r2SCAN predicts that Sr2PtH4 (#139) (-1% biaxial strain parallel to (001)) (remark: without LO-TO splitting) has a highest Γ-point phonon frequency of 2062 cm-1.
r2SCAN gives Ga2Al3P3As2 (#160) (remark: without LO-TO splitting) a highest Γ-point phonon frequency of 455 cm-1.
HSE06 gives Cs3TaS4 (#217) (remark: without LO-TO splitting) a highest Γ-point phonon frequency of 432 cm-1.
HSE06 gives TiMg2 (#191) (remark: without LO-TO splitting) a highest Γ-point phonon frequency of 313 cm-1.
PBEsol gives ordered Sr0.25Ca0.75Ge (#8) (remark: without LO-TO splitting) a highest Γ-point phonon frequency of 214 cm-1.
PET-MAD-S 1.6 (machine-learned potential) gives In3Al2N4Sb (#160) (remark: without LO-TO splitting) a highest Γ-point phonon frequency of 760 cm-1.
r2SCAN predicts that Li2Zn2AsP (Cm) (remark: without LO-TO splitting) has a highest Γ-point phonon frequency of 342 cm-1.
PBEsol predicts that V6Mo (#148) (remark: without LO-TO splitting) has a highest Γ-point phonon frequency of 260 cm-1.
r2SCAN+D3(BJ)-ATM predicts that RbHS (#63) (at 6 GPa) (remark: without LO-TO splitting) has a highest Γ-point phonon frequency of 2738 cm-1.
PBEsol predicts that ZnGaAsS (#160) (remark: without LO-TO splitting) has a highest Γ-point phonon frequency of 306 cm-1.
HSE06 predicts that HfWIn4 (F-43m) (remark: without LO-TO splitting) has a highest Γ-point phonon frequency of 290 cm-1.
r2SCAN gives Fr2AgAsCl6 (#225) (-2.4% biaxial strain parallel to (001)) (remark: without LO-TO splitting) a highest Γ-point phonon frequency of 272 cm-1.